Simulation summary

[LDA] PdCoTi₂ in P4/mmm: density of states within about 0.2 eV of the Fermi level = 1.451 states/eV per atom, mean Fermi velocity = 2.124 10⁵ m/s, largest spin moment on one atom = 0.000 μB
[HSE] beta-zirconium monosilicide in Cmcm, (1 0 0) surface, 11.2 Å film: density of states within about 0.2 eV of the Fermi level = 0.480 states/eV per atom
[r²SCAN] NiIr₂ in I4/mmm, (0 0 1) surface, 10.8 Å film: density of states within about 0.2 eV of the Fermi level = 1.441 states/eV per atom
[optB88-vdW] Zn₄AgBa₅ in P4/mmm, (1 0 1) surface, 11.8 Å film: density of states within about 0.2 eV of the Fermi level = 0.820 states/eV per atom